First-principles data

At the r²SCAN shifted to the HSE06 gap level, AgIrK2H6 (space group P-3m1, no. 164) shows a direct-transition absorption onset at α = 1 × 10⁴ cm⁻¹ of 4.15 eV, a calculated onset–gap separation (E_onset − E_gap) of 0.33 eV, a direct-transition absorption onset at α = 10 × 10⁴ cm⁻¹ of 4.30 eV, an absorption coefficient at 589 nm from direct transitions of 0.00 per μm and an ideal solar cell efficiency for a 0.5 μm thick absorber with direct absorption only of 0.1 %.

At the r²SCAN shifted to the HSE06 gap level, RbK2LaF6 (space group R3) shows a direct-transition absorption onset at α = 1 × 10⁴ cm⁻¹ of 8.34 eV, a calculated onset–gap separation (E_onset − E_gap) of 0.20 eV, a direct-transition absorption onset at α = 10 × 10⁴ cm⁻¹ of 9.08 eV, an absorption coefficient at 589 nm from direct transitions of 0.00 per μm and an ideal solar cell efficiency for a 0.5 μm thick absorber with direct absorption only of 0.0 %.

According to r²SCAN shifted to the HSE06 gap, Nb4Ti3BaO17 (space group Cmcm, no. 63) has a direct-transition absorption onset at α = 1 × 10⁴ cm⁻¹ of 4.25 eV, a calculated onset–gap separation (E_onset − E_gap) of 0.41 eV, a direct-transition absorption onset at α = 10 × 10⁴ cm⁻¹ of 4.56 eV, an absorption coefficient at 589 nm from direct transitions of 0.00 per μm and an ideal solar cell efficiency for a 0.5 μm thick absorber with direct absorption only of 0.0 %.

According to r²SCAN shifted to the HSE06 gap, CuP4O11 (space group P-1, no. 2) has a direct-transition absorption onset at α = 1 × 10⁴ cm⁻¹ of 5.55 eV, a calculated onset–gap separation (E_onset − E_gap) of 0.84 eV, a direct-transition absorption onset at α = 10 × 10⁴ cm⁻¹ of 5.64 eV, an absorption coefficient at 589 nm from direct transitions of 0.00 per μm and an ideal solar cell efficiency for a 0.5 μm thick absorber with direct absorption only of 0.0 %.